[r²SCAN] monoclinic ErMo₂O₉Sb (C2/c): second-order elastic constant C44 = 36.4 GPa, second-order elastic constant C55 = 30.9 GPa, second-order elastic constant C66 = 33.0 GPa, second-order elastic constant C15 = -4.2 GPa, second-order elastic constant C25 = -1.8 GPa, second-order elastic constant C35 = -4.4 GPa
[r²SCAN+U] monoclinic RbMnF₄ (rubidium manganese fluoride) (P2₁/c): second-order elastic constant C11 = 63.7 GPa, second-order elastic constant C12 = 19.6 GPa, second-order elastic constant C13 = 24.2 GPa, second-order elastic constant C22 = 91.3 GPa, second-order elastic constant C23 = 20.2 GPa, second-order elastic constant C33 = 101 GPa
[r²SCAN] monoclinic CdK₂O₇P₂ (C2/c): second-order elastic constant C11 = 112 GPa, second-order elastic constant C12 = 48.3 GPa, second-order elastic constant C13 = 37.7 GPa, second-order elastic constant C22 = 105 GPa, second-order elastic constant C23 = 25.9 GPa, second-order elastic constant C33 = 102 GPa
[r²SCAN] orthorhombic HoRhGe (holmium rhodium germanide) (Pnma): second-order elastic constant C11 = 208 GPa, second-order elastic constant C12 = 73.5 GPa, second-order elastic constant C13 = 93.1 GPa, second-order elastic constant C22 = 220 GPa, second-order elastic constant C23 = 121 GPa, second-order elastic constant C33 = 187 GPa